TmZn12 [I4/mmm] | r²SCAN | incompressibility: 97 GPa